Simulation summary

formula  symmetry  theory  magnetic moment [μB per atom]
rhombohedral HgC2S2O6F6  R-3, No. 148  HSE06+D3  0.0
orthorhombic KSr2TaO5  Immm, No. 71  r²SCAN+rVV10  0.0